First-principles data

Crystal & Space group & Case & Method & Remark & Defect formation energy [eV] \\
\hline
Heusler HfCu2Al & - & neutral aluminum vacancy (V_Al), pure-element reservoirs, 32-atom supercell & PET-OMat-S (machine-learned potential) & - & 2.69 \\
Y4Rh3Pd & P4/mmm & neutral rhodium vacancy (V_Rh) (site 2 of 3), pure-element reservoirs, 32-atom supercell & r²SCAN & - & 1.84 \\
Zr2TiS6 & - & neutral S vacancy (next to 1 Ti and 2 Zr) in a sheet, 27-atom cell, from the pure elements & GGA-PBEsol & doubtful & 2.40 \\
Ta3Mn & Pm-3n & neutral Ta-on-Mn antisite, 32-atom cell, Mn-rich & MACE-MPA-0 (machine-learned potential) & - & 0.40 \\
ordered In0.5Ga0.5N & Amm2 & neutral gallium vacancy (V_Ga) (site 1 of 2), pure-element reservoirs, 32-atom supercell & GGA-PBEsol & - & 7.22 \\
Mg2Ni3In3 & P63/mcm & neutral antisite nickel on the magnesium sublattice (Ni_Mg), pure-element reservoirs, 32-atom supercell & r2SCAN+rVV10 & - & 0.52 \\
CdZn3S3Se & P3m1 & neutral zinc vacancy (V_Zn) (site 5 of 6), pure-element reservoirs, 48-atom supercell & MACE-MPA-0 (machine-learned potential) & - & 3.15 \\
SrZn3Sb3 & R-3 & neutral antisite zinc on the antimony sublattice (Zn_Sb), pure-element reservoirs, 28-atom supercell & r²SCAN & doubtful & 1.19 \\
UIrSi & Pnma & neutral interstitial helium atom (He_i), pure-element reservoirs, 24-atom supercell & r²SCAN & doubtful: it includes the strain energy of another functional's geometry & 2.08 \\
RbAuZnS2 & Cmme & neutral antisite zinc on the gold sublattice (Zn_Au), pure-element reservoirs, 30-atom supercell & LDA & doubtful: it includes the strain energy of another functional's geometry & 0.86 \\
TaMoRh3Co3 & P-6m2 & neutral cobalt vacancy (V_Co), pure-element reservoirs, 24-atom supercell & PET-OMat-S (machine-learned potential) & - & 1.95 \\
V5Cr & P63/mmc & neutral V vacancy (16-fold site), 36-atom cell, V-rich & GGA-PBEsol & - & 5.22 \\
CrPd6In & P4/mmm & neutral Pd-on-In antisite, 32-atom cell, from the pure elements & GGA-PBEsol & - & 1.68 \\
SrPb2O2Cl2 & C2/m & neutral Sr vacancy, 28-atom cell, from the pure elements & r2SCAN+rVV10 & - & 8.37 \\
TaNb6C3N4 & Cm & neutral Ta-on-Nb antisite (site 6 of 6), 42-atom cell, from the pure elements & r²SCAN & - & -0.06 \\
MgIn7 & Fm-3m & neutral indium vacancy (V_In) (next to 10 In and 2 Mg), 32-atom simulation cell, Mg-rich chemical potentials & PET-OMAD-S (machine-learned potential) & - & 0.37 \\
Ti2MoPd & Fm-3m & neutral palladium vacancy (V_Pd), pure-element reservoirs, 32-atom supercell & GGA-PBEsol & - & 3.51 \\
TiNb2Mo4Al & R-3m & neutral antisite aluminum on the molybdenum sublattice (Al_Mo) (14-fold site), pure-element reservoirs, 32-atom supercell & PET-MAD-S 1.6 (machine-learned potential) & - & -1.02 \\
Ga2Al4As3Sb3 & Pm & neutral aluminum vacancy (V_Al) (site 3 of 4), pure-element reservoirs, 24-atom supercell & GGA-PBEsol & doubtful & 1.81 \\
La2Ni2Ga & Cmmm & neutral lanthanum vacancy (V_La), pure-element reservoirs, 30-atom supercell & HSE & doubtful: it includes the strain energy of another functional's geometry & 3.13 \\
MgCdZnO3 & C2/m & neutral antisite cadmium on the magnesium sublattice (Cd_Mg), pure-element reservoirs, 36-atom supercell & AM05 & doubtful: it includes the strain energy of another functional's geometry & 3.40 \\
La2Ir4CoAs3 & P-4m2 & neutral iridium vacancy (V_Ir) (site 2 of 3), pure-element reservoirs, 30-atom supercell & SevenNet-0 (machine-learned potential) & - & 0.61 \\
Ca5Al4 & C2/m & neutral calcium vacancy (V_Ca) (7-fold site), 36-atom simulation cell, Al-rich chemical potentials & SOGGA11 & doubtful: it includes the strain energy of another functional's geometry & 1.46 \\
ZrWO4 & I41/amd & neutral interstitial neon atom (Ne_i), pure-element reservoirs, 24-atom supercell & r2SCAN+SOC & doubtful: it includes the strain energy of another functional's geometry & 3.51 \\